{"compound": "Sr2HfZrO6", "space_group": "I4/m", "system": "-0.5% biaxial strain in the (001) plane", "method": "PBE", "average electron effective mass [m_e]": 0.68}